Simulation summary

Crystal; Space group; System; Method; Remark; Result
MoNi7; Fm-3m; Pb-on-Mo substitution, 1 in 4; DFT-r2SCAN; doubtful: two programs disagree under PBEsol; total magnetic moment per cell 9.448 Bohr magnetons
h-BaTiO3; -; As-on-O substitution (site 1 of 2), 1 in 18; DFT-PBEsol; doubtful; "total magnetic moment per cell 0.271 Bohr magnetons; maximum spin magnetic moment on a single atom 0.111 Bohr magnetons"
RbCrSe2; R-3m; neutral Rb self-interstitial, 28-atom cell; DFT-PBEsol; doubtful: the moment doesn't fit the electron count, so bands are partly filled on this k-mesh; "total magnetic moment per cell 21.81 Bohr magnetons; maximum spin magnetic moment on a single atom 3.046 Bohr magnetons"
CdCN2; R-3m; As-on-Cd substitution, 1 in 8; DFT-PBEsol; doubtful; "total magnetic moment per cell 0.208 Bohr magnetons; maximum spin magnetic moment on a single atom 0.048 Bohr magnetons"